Calculated properties

finite-field PBEsol gives those unreacted O-H bonds that were held in place (4 per cell) around the step O-H* + Si(nPr)Cl3 → O-Si(nPr)Cl2* + HCl on amorphous SiO₂ surface carrying 4.1 × 10¹⁴ OH/cm² (simulation cell of 1.5 nm²) (remark: not checked against measurements; one small patch, and a learned potential made the glass; the product may have lower forms; each bond is taken as a local mode) a summed IR stretch intensity (after the step, E ⊥ surface) of 32 km/mol.